DFT results

Formula  Space group  System  Method  Remark  Result
Ir(cyclo[C(CHCH3)CHCHCHCH])(cod) adsorbed on Ir(111)  -  cod: 1,5-cyclooctadiene  rev-vdW-DF2  -  Bader charge on the adsorbate (net) 0.10 e; adsorption-induced work function change at a coverage of one adsorbate per 1.61 nm² -1.39 eV; largest harmonic frequency of the adsorbed species 3057 1/cm
P21/c ZrO2 with 3.12% of the cations replaced by Ni, charge-balanced by O vacancies at 1.56% site concentration  -  stress-free, one quasi-random Zr31NiO63 cell  DFT (PBEsol)  -  mean static k value at fixed strain 20.3; lowest principal low-frequency permittivity at constant strain, electronic plus ionic 17.0; intermediate principal component of the static permittivity tensor (clamped) 21.2; largest principal low-frequency dielectric constant, clamped (fixed strain) 22.7
pristine RuAl(110)  -  O atom (in CHO2; bonded to C, and to Al and Ru of the surface) of reacted HCOOH (split into CHO2 (on Al and Ru) and H (on Ru)), coverage 1.00 per nm²  r2SCAN ΔSCF on r2SCAN+rVV10 geometries  its lab check passed, but had no case like this; other products may be lower  O 1s XPS peak position on a Fermi-referenced binding-energy scale calibrated with one measured line 531.30 eV
Ru2Si  #62  isolated [100] wire in vacuum, 0.43 nm in diameter,, 6 atoms per repeat, as Ru4Si2  PBEsol on rescaled r2SCAN geometries  -  DOS at EF 1.01 states/(eV atom)
Ni_3 on TiN(111) with the next N plane completely substituted by O  -  lowest heaped or upright form  r2SCAN+rVV10  an idealized termination  shortest Ni-Ni distance in the cluster 2.19 Å; nearest-neighbour distance to surface O 1.87 Å; Bader net charge on the supported cluster (positive = electron-deficient) 0.98 e; ms of the cluster (Hirshfeld, net) 3.2 μ_B; adhesion energy of the cluster to the support, without cluster relaxation energy (positive = attractive) 3.73 eV
Cu (copper)  #225  pair of substitutional molybdenum (replacing copper) and interstitial oxygen atoms, 108-site supercell  DFT (r2SCAN)  -  distance between the molybdenum and oxygen atoms in the most energetically favorable arrangement found 1.91 Å
the reaction NO* → N* + O* on Al/Sc-terminated Al3Sc(111)  -  -  r2SCAN+rVV10//rev-vdW-DF2  not checked against measurements  energy of reaction with all species adsorbed separately -3.76 eV
LiSr2Ge3  #70  r2SCAN structure, axes a < b < c  PBEsol + Boltzmann transport with a constant relaxation time  the same calculation in r2SCAN missed its lab check on Hall coefficients for a constant mean free path; so anisotropic that a polycrystal's value can lie far from the mean  ordinary low-field Hall coefficient RH for B ∥ a at 295 K (negative for electrons) 62.1 ×10⁻¹⁰ m³/C; 295 K ordinary Hall coeff. (low field, B along b, − for electrons, + for holes) 61.7 ×10⁻¹⁰ m³/C; ordinary Hall resistivity per unit field ρH/B at 295 K for weak B along c (negative for electron-like conduction) -58.6 ×10⁻¹⁰ m³/C; 295 K ordinary Hall coeff. (low field, avg. over directions, − for electrons, + for holes) 21.7 ×10⁻¹⁰ m³/C